First-principles data

| Compound | Symmetry | Case | Theory | Mean electron mass [electron masses] |
|---|---|---|---|---|
| GeAs2S | Pmn21 | - | r²SCAN+rVV10 | 0.28 |
| monoclinic AgP8I | Pc | - | r²SCAN | 0.32 |
| orthorhombic GeS | Pnma | - | r²SCAN+rVV10 | 0.34 |
| orthorhombic Bi2SiO5 | Cmc21 | - | r²SCAN | 0.52 |
| Hg2WO4 | C2/c | - | r²SCAN | 0.61 |
| tetragonal ZnLi2O2 | P42/nmc | - | r²SCAN | 0.43 |
| tetragonal AlAgO2 | I-42d | - | r²SCAN | 0.38 |
| rhombohedral PbTeO3 | R3m | - | r²SCAN | 0.39 |
| NaZnScTe3 | Cmcm | - | r²SCAN+rVV10 | 0.70 |
| cubic MnLiSb | F-43m | - | r²SCAN | 0.85 |
| β-ZrNI | - | - | r²SCAN+D4 | 0.85 |
| monoclinic NaSbS2 | C2/c | - | r²SCAN | 0.42 |
| orthorhombic Sr2OI2 | Ibam | - | r²SCAN+rVV10 | 0.50 |
| monoclinic Zn2SeCl2 | C2 | - | r²SCAN+rVV10 | 0.29 |
| trigonal CdPO3 | P-31m | - | r²SCAN | 0.43 |
| FeRhO3 | R-3 | - | r²SCAN+U | 4.85 |
| orthorhombic MgNaP | Pnma | - | r²SCAN | 0.24 |
| GaLiSi2O6 clinopyroxene | C2/c | - | r²SCAN | 0.46 |
| orthorhombic Cr2SeSCl2 | Pmm2 | - | r²SCAN+rVV10 | 0.50 |
| orthorhombic AuI | Cmme | - | r²SCAN | 0.53 |
| In3Cr5O12 | I213 | - | r²SCAN+U | 1.97 |
| trigonal GaYTeO6 | P312 | - | r²SCAN | 0.50 |
| ZrSeS2 | Pm | carriers: electrons | HSE06 with spin-orbit coupling where it matters | 0.28 |
| tetragonal HgTl2GeS4 | I-42m | - | r²SCAN | 0.54 |